Calculated properties

| crystal | system | functional | remark | binding energy (positive if bound) relative to 2 separate atoms of interstitial H 7.0 Å into the 4H-SiC (Fermi level at the CBM of 4H-SiC) [eV] |
|---|---|---|---|---|
| Si vacancy with added 2 H near the interface of SiO2 on the polar faces of 4H-SiC | 0.7 Å inside 4H-SiC from interface 1, SiO2/4H-SiC on the (0001) Si face | HSE06 | one site in one model; not checked against measurements | 5.86 |